DFT results

InAl2N3 [#6] | PBE | average distance between In and its 4 nearest neighbours 2.141 Å
In4AlP2As3 [Cm] | r2SCAN | average distance between In and its 4 nearest neighbours 2.603 Å
InScO3 [#12] | PBEsol | average distance between In and its 4 nearest neighbours 2.111 Å
Hg2InGa3Se8 [#5] | r2SCAN | average distance between In and its 4 nearest neighbours 2.594 Å | average distance between Ga and its 4 nearest neighbours 2.429 Å